formula & space group & system & method & remark & result \\
\hline
BeMg$_{3}$Te$_{4}$ & P$\bar{4}$3m, No. 215 & - & DFT (r2SCAN) & - & static relative permittivity 7.8 \\
HfLa$_{2}$SrO$_{6}$ & R$\bar{3}$, No. 148 & - & DFT (PBEsol) & - & static relative permittivity 24.8 \\
Y2AgAuTe & P-6m2 & at 6 GPa & MACE-MPA-0 (machine-learned potential) & without LO-TO splitting & maximum zone-center phonon frequency (no LO-TO splitting) 202 cm-1 \\
Sn$_{3}$RhLa & I4mm, No. 107 & - & PET-OMAD-S (machine-learned potential) & - & elastic constant C$_{44}$ 2.82 GPa; ν$_{H}$ 0.431; v$_{L}$ (polycrystal) 3.440 km s⁻¹; transverse wave speed c$_{T}$ in a polycrystalline solid 1.201 km s⁻¹; Debye temperature (elastic) 140.3 K \\
NbTa$_{2}$ZrB$_{4}$ & Pmm2, No. 25 & - & DFT (r2SCAN) & - & λ$_{e}$-ph 0.260; electronic MFP λ$_{e}$ (T = 300 K) 12.42 nm \\
Pb$_{2}$Co & I4/mcm, No. 140 & - & DFT (r2SCAN) & - & mean atomic volume 20.6 Å³ per atom \\
CuBaSiGe$_{2}$ & I4mm, No. 107 & - & DFT (PBEsol) & - & mean atomic volume 19.7 Å³ per atom \\
ZnAgCu & P3m1 & - & r²SCAN+D3(BJ) & - & mean atomic volume 14.0 Å³ per atom \\